Computed values

Formula	System	Functional	Remark	Thermochemical threshold at 0 K [eV]
the gas-phase dissociative ionization e⁻ + AuMe(PH3) → Au(PH3) + CH3⁺ + 2 e⁻	-	CCSD(T)//ωB97X-D3(BJ)	not checked against measurements	13.02
dissociative electron attachment to gas-phase CrOF yielding F⁻ and CrO	-	CCSD(T)//ωB97X-D3(BJ)	not checked against measurements; some of this molecule's thresholds have a large triples correction	2.49
gas-phase ion-pair formation e⁻ + MoO2(NMe2)2 → MoO(NMe2)2⁺ + O⁻ + e⁻	-	ωB97M-V//ωB97X-D3(BJ)	not checked against measurements	11.35
polar dissociation of an isolated Lu(OH)₂ molecule to Lu(OH)⁺ and OH⁻ by electron impact	-	CCSD(T)//ωB97X-D3(BJ)	not checked against measurements	9.31
the gas-phase dissociative electron attachment e⁻ + Co(CO)3(NO) → Co(CO)2(NO)⁻ + CO	-	ωB97M-V//ωB97X-D3(BJ)	not checked against measurements; spin-contaminated	-0.36
the gas-phase dissociative ionization e⁻ + Rh(acac)(C2H4)2 → Rh(acac)(C2H4)⁺ + C2H4 + 2 e⁻	acac: acetylacetonato	B2GP-PLYP-D3(BJ)//ωB97X-D3(BJ)	not checked against measurements	9.13
the gas-phase dissociative ionization e⁻ + Mo(acac)2 → Mo(acac) + acac⁺ (rearranged) + 2 e⁻	acac: acetylacetonato	ωB97M-V//ωB97X-D3(BJ)	not checked against measurements; a ground state's spin is unsure	13.77
the gas-phase dissociative electron attachment e⁻ + HfClBr2 → HfBr2 + Cl⁻	-	r2SCAN-D4//ωB97X-D3(BJ)	not checked against measurements	1.83
gas-phase ion-pair formation e⁻ + PO(OMe) → P(OMe)⁺ + O⁻ + e⁻	-	CCSD(T)//ωB97X-D3(BJ)	not checked against measurements	13.64
the gas-phase dissociative ionization e⁻ + GeCl3(OEt) → GeCl3⁺ + OEt + 2 e⁻	-	PBE0-D3(BJ)//ωB97X-D3(BJ)	not checked against measurements; a structure keeps a stray imaginary mode	11.93
gas-phase dissociative ionization e⁻ + Ga(OMe)3 → Ga(OMe)2 + OCH3⁺ (rearranged) + 2 e⁻	-	PBE0-D3(BJ)//ωB97X-D3(BJ)	not checked against measurements	10.82
electron-induced cleavage of a free AlF(OH) molecule into neutral AlF, the OH⁺ fragment ion and 2 outgoing electrons	-	ωB97M-V//ωB97X-D3(BJ)	not checked against measurements	16.06
the gas-phase dissociative ionization e⁻ + Ga(OH)2 → Ga(OH)⁺ + OH + 2 e⁻	-	CCSD(T)//ωB97X-D3(BJ)	not checked against measurements	11.81
PH₃⁺ + Ni + 2e⁻ fragmentation channel of gas-phase Ni(PH₃) under electron ionization	-	CCSD(T)//ωB97X-D3(BJ)	not checked against measurements; some of this molecule's thresholds have a large triples correction	11.12
gas-phase ion-pair formation e⁻ + 1,4-C6H4(NH2)2 → C6H6N⁺ (SMILES Nc1cc[c]cc1) + NH2⁻ + e⁻	parent molecule: 1,4-diaminobenzene	PBE0-D3(BJ)//ωB97X-D3(BJ)	not checked against measurements	11.33
gas-phase dissociative electron attachment e⁻ + HfCpF3 → HfCpF2⁻ + F	-	B2GP-PLYP-D3(BJ)//ωB97X-D3(BJ)	not checked against measurements	6.19
dissociative electron attachment to gas-phase WCl₂(NH₂) forming NH₂⁻ and WCl₂	-	B2GP-PLYP-D3(BJ)//ωB97X-D3(BJ)	not checked against measurements; a ground state's spin is unsure	3.70
gas-phase dissociative ionization e⁻ + WO(OMe) → W(OMe)⁺ + O + 2 e⁻	-	PBE0-D3(BJ)//ωB97X-D3(BJ)	not checked against measurements	14.57
gas-phase ion-pair formation e⁻ + GeCl2(NEtMe) → GeCl2⁻ + NEtMe⁺ (rearranged) + e⁻	-	r2SCAN-D4//ωB97X-D3(BJ)	not checked against measurements	5.08
the gas-phase dissociative electron attachment e⁻ + Cu(OAc)2 → Cu(OAc)⁻ (rearranged) + OAc	-	r2SCAN-D4//ωB97X-D3(BJ)	not checked against measurements	2.46
Cl⁻ formation from gaseous HfCl₄ by electron-induced ion-pair dissociation, leaving HfCl₃⁺	-	r2SCAN-D4//ωB97X-D3(BJ)	not checked against measurements	9.45
the gas-phase dissociative ionization e⁻ + TeOF4 → TeOF3 + F⁺ + 2 e⁻	-	CCSD(T)//ωB97X-D3(BJ)	not checked against measurements	20.81
the gas-phase dissociative ionization e⁻ + Ru(CO)3(OH2) → Ru(CO)2(OH2)⁺ + CO + 2 e⁻	-	B2GP-PLYP-D3(BJ)//ωB97X-D3(BJ)	not checked against measurements	8.85
gas-phase reaction e + SeH(NCO) → Se(NCO) + H⁺ + 2e	-	r2SCAN-D4//ωB97X-D3(BJ)	not checked against measurements	16.53